Calculated properties

| crystal | space group | theory | largest lasting moment of a d shell in the paramagnet [μB] | largest instantaneous moment of a d shell [μB] |
|---|---|---|---|---|
| ordered ScTa0.5Nb0.5O4 | P2 | PBEsol+DMFT | 0.000 | 1.353 |